First-principles data

Calculations on neutral hydrogen in an interstitial position in orthorhombic GeS₂ (germanium disulfide) (Ibam, orthorhombic) (under -2.4% of biaxial strain in the (001) plane, 36-atom cell, Ge-rich) with DFT (LDA) (remark: doubtful: it includes the strain energy of another functional's geometry) yield an energy of formation of 0.78 eV.